DFT results

compound; space group; case; functional; lowest Γ-point phonon frequency excluding acoustic modes (imaginary reported as negative) [cm⁻¹]
TaRu2Al; Fm-3m; on the lattice of TaCo2Al; PBEsol; 224.7